Computed values

AlBiS (Cmc21), -3% biaxial strain parallel to (001); DFT-r2SCAN; electronic DOS in a window of about ±0.2 eV centered on the Fermi energy 0.126 states/eV per atom; average in-plane normal stress (+ tensile, − compressive) -3.161 GPa
Ta6GaAl (P-6m2); DFT-PBEsol; electronic DOS in a window of about ±0.2 eV centered on the Fermi energy 1.346 states/eV per atom
TiCo3Al5 (Imm2); OFR2; electronic DOS in a window of about ±0.2 eV centered on the Fermi energy 0.564 states/eV per atom
V4AlB5 (Amm2), pressure: 3 GPa; DFT-r2SCAN; electronic DOS in a window of about ±0.2 eV centered on the Fermi energy 0.441 states/eV per atom
CsTlRuF6 (F-43m); TM; electronic DOS in a window of about ±0.2 eV centered on the Fermi energy 0.904 states/eV per atom; spin polarization near the Fermi level -100 %; highest spin moment of any atom 1.501 μ_B
A15 V3Au; r2SCAN+rVV10; electronic DOS in a window of about ±0.2 eV centered on the Fermi energy 1.593 states/eV per atom
AuSnP (C2), lattice parameters set to AuSnAs values; WC; electronic DOS in a window of about ±0.2 eV centered on the Fermi energy 0.125 states/eV per atom
TaSSe, sheet, +1% uniaxial strain along a shortest lattice vector; DFT-r2SCAN; electronic DOS in a window of about ±0.2 eV centered on the Fermi energy 0.798 states/eV per atom; elastic strain energy 1.029 meV per atom; 2D uniaxial stress σ (positive in tension) 1.006 N/m
Ca2LiGa3Al4 (P-4m2), lattice parameters set to Ca2CuGa3Al4 values; WC; electronic DOS in a window of about ±0.2 eV centered on the Fermi energy 0.235 states/eV per atom
PdPtMnTe6 (P312); PBEsol+SOC; electronic DOS in a window of about ±0.2 eV centered on the Fermi energy 0.568 states/eV per atom; highest spin moment of any atom 2.761 μ_B; largest magnitude of the atomic orbital moment μ_L 0.085 μ_B
TiNb3CN3 (P3m1), +0.8% biaxial strain in the (0001) plane; r2SCAN+rVV10; electronic DOS in a window of about ±0.2 eV centered on the Fermi energy 0.424 states/eV per atom
La2Cu2PbSn (P-6m2), -1.6% biaxial strain parallel to (0001); DFT (LDA); electronic DOS in a window of about ±0.2 eV centered on the Fermi energy 0.398 states/eV per atom; elastic strain energy 6.046 meV per atom; average in-plane normal stress (+ tensile, − compressive) -2.595 GPa
Sc4CoCu2Ga (R-3m), +2.4% biaxial strain in the (10-10) plane, other dimensions held; DFT-HSE06; electronic DOS in a window of about ±0.2 eV centered on the Fermi energy 0.503 states/eV per atom; elastic strain energy 12.81 meV per atom; average in-plane normal stress (+ tensile, − compressive) 4.723 GPa
Ge7C (Pm); DFT-r2SCAN; electronic DOS in a window of about ±0.2 eV centered on the Fermi energy 0.083 states/eV per atom
Ti2SnS3Se3 (P3m1); DFT (LDA); electronic DOS in a window of about ±0.2 eV centered on the Fermi energy 0.197 states/eV per atom
Au3In (I4/mmm); BEEF-vdW; electronic DOS in a window of about ±0.2 eV centered on the Fermi energy 0.320 states/eV per atom; mean Fermi speed 11.17 10⁵ m/s
SnCd4Se4Te (R3m), lattice parameters set to SnGe4Se4Te values; optPBE-vdW; electronic DOS in a window of about ±0.2 eV centered on the Fermi energy 0.173 states/eV per atom
Ru2BiO6 (P-31m), +2% biaxial strain parallel to (0001); DFT (LDA) (remark: doubtful: the average over energy may be far from the value at the Fermi level itself, and can even change the other way); electronic DOS in a window of about ±0.2 eV centered on the Fermi energy 0.765 states/eV per atom
Ti2WPt3 (P3m1), pressure: 6 GPa; DFT-r2SCAN (remark: doubtful: the average over energy may be far from the value at the Fermi level itself, and can even change the other way); electronic DOS in a window of about ±0.2 eV centered on the Fermi energy 0.699 states/eV per atom
IrRh6In (P4/mmm); rev-vdW-DF2; electronic DOS in a window of about ±0.2 eV centered on the Fermi energy 0.906 states/eV per atom
ZrIr7 (Fm-3m); HSEsol; electronic DOS in a window of about ±0.2 eV centered on the Fermi energy 0.419 states/eV per atom
Pt4CuZn3 (I4/mmm), +3% biaxial strain parallel to (110); SOGGA; electronic DOS in a window of about ±0.2 eV centered on the Fermi energy 0.299 states/eV per atom
TiCo7 (P-6m2), +0.75% biaxial strain parallel to (0001); v2-sregTM (remark: doubtful); electronic DOS in a window of about ±0.2 eV centered on the Fermi energy 1.022 states/eV per atom; spin polarization near the Fermi level -63.02 %; highest spin moment of any atom 1.632 μ_B
Co3Sn2AgIn2 (R3m), lattice parameters set to Co3Ni2AgIn2 values; r2SCAN+rVV10; electronic DOS in a window of about ±0.2 eV centered on the Fermi energy 0.518 states/eV per atom; spin polarization near the Fermi level -35.39 %; highest spin moment of any atom 0.980 μ_B
Au4CuBi4 (I-42m), at 2 GPa; DFT-r2SCAN; electronic DOS in a window of about ±0.2 eV centered on the Fermi energy 0.449 states/eV per atom
Ag5Al4 (P-1), ε = +1.5% along [001], all other strain components zero; DFT-PBEsol; electronic DOS in a window of about ±0.2 eV centered on the Fermi energy 0.220 states/eV per atom; elastic strain energy 1.993 meV per atom; uniaxial tensile stress (negative in compression) 2.681 GPa
WNi8 (I4/mmm); HSE12; electronic DOS in a window of about ±0.2 eV centered on the Fermi energy 0.420 states/eV per atom
C15 NbCo2 (Fd-3m), ε = -3.6% along [111], all other strain components zero; DFT-HSE06; electronic DOS in a window of about ±0.2 eV centered on the Fermi energy 0.792 states/eV per atom
HfTaSe4 (C2/m); rev-vdW-DF2; electronic DOS in a window of about ±0.2 eV centered on the Fermi energy 0.359 states/eV per atom
Ta2WTe3S3 (Cm); r2SCAN+D3(BJ); electronic DOS in a window of about ±0.2 eV centered on the Fermi energy 0.226 states/eV per atom
Co5PdNi2 (R3m), pressure: 10 GPa; DFT-PBEsol; electronic DOS in a window of about ±0.2 eV centered on the Fermi energy 1.154 states/eV per atom; spin polarization near the Fermi level -71.34 %; highest spin moment of any atom 1.738 μ_B
VPd3 (Pm-3m), uniaxial strain ∥ [001]: +3%; WC; electronic DOS in a window of about ±0.2 eV centered on the Fermi energy 1.223 states/eV per atom; spin polarization near the Fermi level 86.75 %; highest spin moment of any atom 1.338 μ_B